DFT results

GeSeTe (P3m1), sheet, 1L; r2SCAN+D3(BJ); cleavage energy: 0.3 J m-2
Sn4PtS8Se2 (Cm), sheet, 1L; PET-MAD-S 1.6+D3(BJ) (machine-learned potential); cleavage energy: 0.3 J m-2